First-principles data

Q: What does rev-vdW-DF2 give for NH₂_ads + O_ads → NH_ads + OH_ads on Mo₂N(001) (β phase, Mo/N-terminated)?
A: The d(N–H) at the transition state for the bond being cleaved is 1.96 Å, the d_TS(H-O), forming bond is 1.00 Å, the magnitude of the imaginary vibrational wavenumber at the saddle point, slab kept rigid is 53 cm^-1, the net Bader charge of the adsorbate at the transition state is -1.39 e and the ΔZPE‡ (forward) is -0.08 eV.